Simulation summary

| Compound | Case | Theory | Remark | Net Pt growth per cycle (200 °C) [atoms/nm²] | Net Pt growth per cycle (300 °C) [atoms/nm²] |
|---|---|---|---|---|---|
| thermal ALD of Pt on Pt(111) from Pt(CH3)3Cp, then HI, then H2 | doses: 10 Pa for 2 s then 100 Pa for 10 s then 100 Pa for 10 s, with 5 s purges | a mean-field microkinetic model on rev-vdW-DF2 (worse than guessing on published processes) | this model missed its lab check; the precursor already loosens a ligand as it lands; the model has no sink for the precursor's carbon, so any that stays limits growth; no growth of Pt, with solid C favoured; that may be false, as this functional puts deposition too far uphill; a gap in growth may be false, as a full layer can jam in the model | 0.0075 | 0.017 |